Formula; Space group; Method; Result
TlPb₂MnCl₈; P2/m, no. 10; HSE06; theoretical energy gap 0.58 eV
CaLaPd₂Zn₂; P3̄m1, no. 164; r²SCAN; volume per atom 21.8 Å³ per atom
Y₂Mn₂GeSiC; Cm, no. 8; r²SCAN; "average Y Bader charge 1.73 e; average Mn Bader charge 0.41 e; average Ge Bader charge -1.31 e; average Si Bader charge -1.16 e; average C Bader charge -1.80 e"
Nb₂VTe₄; C2/m, no. 12; r²SCAN; C46 8.1 GPa
Cs₂CaSnF₆; Fm3̄m, no. 225; r2SCAN shifted to the HSE06 gap; "RI (long-wavelength limit) 1.63; ε∞ 2.65; refractive index at a wavelength of 589 nm 1.65; Abbe number 35; photon energy at which the direct absorption coefficient reaches 1 μm⁻¹ 5.64 eV; theoretical energy difference ΔE (absorption onset minus band gap) 0.28 eV"
TlMgAsO₄·6H₂O; Pmn2₁, no. 31; r2SCAN+rVV10; "in-plane electron effective mass 1.2 m_0; conduction-band density-of-states effective mass 1.7 m_0; effective density of states for electrons at T = 300 K 5.4e+19 cm⁻³; gap to the next-higher conduction band 0.22 eV; hole mass 9.5 m_0; in-plane hole effective mass 7.1 m_0"
Y₃As₂; P3̄m1, no. 164; r2SCAN+rVV10; "Drude plasma energy ħΩ_p 2.66 eV; √⟨v_F²⟩ 4.15 ×10⁵ m/s; ρ0λ product 29.6 ×10⁻¹⁶ Ω m²; lowest Drude plasma frequency 1.29 eV; maximum plasma frequency 3.13 eV; product of resistivity and electron mean free path along the most favourable axis 21.4 ×10⁻¹⁶ Ω m²"
LaTaON2; P1; r²SCAN; electron effective mass m* 0.55 m_0